Computed values

formula  space group  case  theory  result  experiment
In2AlNP2  P3m1  (11-20) surface, 7.7 Å film  PBE+D3(BJ)  conduction band minimum below the vacuum level 4.39 eV  -
(010) Y2O3 surface  Pccn, no. 56  18.2 Å film  DFT-PBEsol  calculated direct band gap 2.036 eV  bulk Y2O3 (Ia-3): band gap = 5.6 eV (approximate value)
(11-20) CuPt-ordered In0.5Al0.5P surface  R3m, no. 160  16.2 Å film  DFT-PBE  specific surface energy 0.67 J m-2  -
(0001) hexagonal close-packed Ag surface  -  16.4 Å film  DFT-PBEsol  mean nearest-neighbour distance 2.862 angstrom; film thickness (nucleus to nucleus) 14.02 angstrom; minimum nearest-neighbour distance 2.860 angstrom  -